Calculated properties

1T-platinum diselenide / PBE / calculated band gap 0.00 eV; vs lab value: PtSe2 (1T, P-3m1): band gap 0.62 eV (film, bilayer, scanning tunneling spectroscopy)
HfMoSi [Pnma, no. 62] / PBE / calculated band gap 0.00 eV